ordered PbMg0.5Cd0.5SnSe3 (C2, monoclinic) | DFT-LDA | energy of mixing from PbCdSnSe3 and PbMgSnSe3 in the Imm2 structure 0.609 meV/atom